First-principles data

rhombohedral scandium gallium aluminum oxide ScGaAl₂O₆ in R3, No. 146, +3.6% biaxial strain in the (10-10) plane by LDA => effective mass of electrons 0.43 mₑ